Simulation summary

r²SCAN gives V$_6$IrSi (Pm$\bar{3}$) a mean atomic volume of 13.1 A^3/atom.

r²SCAN predicts that LaCo$_3$Ni$_2$ (P6/mmm) has a formation enthalpy of -0.04 eV per atom.

r²SCAN predicts that RaCaSn (P4/nmm) has a mean atomic volume of 40.8 A^3/atom.

r²SCAN predicts that TlRuF6 (R-3) has a calculated electronic band gap of 1.72 eV.

GGA-PBE predicts that Si$_2$O$_3$F$_2$ (Fdd2) has a mean atomic volume of 17.1 A^3/atom.

r²SCAN+U gives CoMnSiO$_4$ (Cc) a formation enthalpy of -2.29 eV per atom.

r²SCAN gives Li$_2$CuZrO$_4$ (Cccm) a mean atomic volume of 10.0 A^3/atom.

GGA-PBE predicts that La3Fe2O10 (C2/m) has a highest magnetic moment on any atom of 2.06 Bohr magnetons, a volume magnetization μ$_{0M}$ of 0.00 T, an unsigned degree of spin polarisation at E$_F$ of 0.0 % and an energy gain of the FM state over the most stable alternative spin configuration of -3 meV per magnetic atom.

r²SCAN+rVV10 gives LiLaS2 (P3m1) a formation enthalpy of -2.07 eV per atom.

r²SCAN predicts that Pt$_2$InSbS$_2$ (P2$_1$) has a density ρ of 9.78 g/cc and a cohesion energy of 4.27 eV per atom.

PBE0 predicts that CsRbF$_4$ (I4$_1$/amd) has a highest magnetic moment on any atom of 0.48 Bohr magnetons, a volume magnetization μ$_{0M}$ of 0.00 T and an energy gain of the FM state over the most stable alternative spin configuration of 0.0 meV per magnetic atom.

r²SCAN gives Ti$_3$VAlSiC$_2$ (P3m1) a formation enthalpy of -0.77 eV per atom.

HSE gives RbAuCl$_3$ (C2/m) a calculated electronic band gap of 0.89 eV.

r²SCAN predicts that Ra$_2$CeO$_4$ (I4/mmm) has a formation enthalpy of -3.14 eV per atom.

r²SCAN predicts that EuW$_2$Si$_2$N (P4/mmm) has a rigidity modulus of 108 GPa and an elastic modulus of 270 GPa.

r²SCAN predicts that Mn2Ni4Zn (P2/m) has a formation enthalpy of -0.21 eV per atom.

HSE predicts that Lu$_2$O$_2$Se (P$\bar{3}$m1) has a calculated smallest direct gap of 3.08 eV, a density ρ of 9.37 g/cc and an E$_{compound}$ − E$_{competing}$ phases of -66 meV atom⁻¹.

r²SCAN+U predicts that Sr$_4$Co$_4$O$_{11}$ (R$\bar{3}$m) has a total magnetic moment per atom of 0.31 μB per atom.

r²SCAN predicts that NaFeC$_2$ (Amm2) has a highest magnetic moment on any atom of 2.83 Bohr magnetons, a volume magnetization μ$_{0M}$ of 0.67 T, an unsigned degree of spin polarisation at E$_F$ of 100 % and an energy gain of the FM state over the most stable alternative spin configuration of 34.1 meV per magnetic atom.

r²SCAN gives GdNb$_4$Ge (Cmcm) a density ρ of 8.45 g/cc, an E$_{compound}$ − E$_{competing}$ phases of 64 meV atom⁻¹, a cohesion energy of 5.91 eV per atom and a total DOS at the Fermi energy of 0.79 per eV per atom.

HSE predicts that Rb3La2Ta3O12 (R-3m) has a calculated smallest direct gap of 4.22 eV.

DD-r²SCANH with spin-orbit coupling predicts that Ba$_2$SrPb$_2$O$_7$ (Cmc2$_1$) has a calculated electronic band gap of 2.42 eV.

r²SCAN predicts that Mn₂Os(CN)₆ (P3̄1m) has a density ρ of 3.56 g/cc, an E$_{compound}$ − E$_{competing}$ phases of 130 meV atom⁻¹ and a cohesion energy of 5.97 eV per atom.

GGA-PBEsol gives PbPdF$_6$ (R$\bar{3}$) a mean atomic volume of 13.0 A^3/atom.